Calculations on SrCu3O4 [Cmmm] with hybrid DFT (HSE06) (remark: doubtful) yield a theoretical band gap E$_{g}$ of 2.66 eV.
As measured, RuAsS (arsenopyrite type, P21/c) has an optical gap of 1.2 eV (298 K, approximate, diffuse reflectance). Calculations on RuAsS [#4] with hybrid DFT (HSE06) yield a theoretical band gap E$_{g}$ of 1.81 eV.
Calculations on Al$_{3}$Ga$_{5}$TeSe$_{7}$ [#156] with HSE06+D3 yield a theoretical band gap E$_{g}$ of 1.21 eV.
With hybrid DFT (HSE06), we obtain for AlMn [#221] (+2.4% biaxial strain in (001), no Poisson relaxation) a theoretical band gap E$_{g}$ of 0.00 eV.
Calculations on Ga$_{2}$Au$_{2}$Co [#156] with PBEsol+DMFT yield a theoretical band gap E$_{g}$ of 0.00 eV.
With rVV10, we obtain for C$_{5}$H$_{7}$Cl$_{2}$N$_{5}$ [#62] a theoretical band gap E$_{g}$ of 2.57 eV.
Calculations on Ga$_{2}$BeTe$_{4}$ [#82] ((001) plane strained biaxially by +2%) with hybrid DFT (HSE06) yield a theoretical band gap E$_{g}$ of 1.68 eV.
With DFT-PBEsol, we obtain for AlCdSbSe [#160] a theoretical band gap E$_{g}$ of 0.38 eV.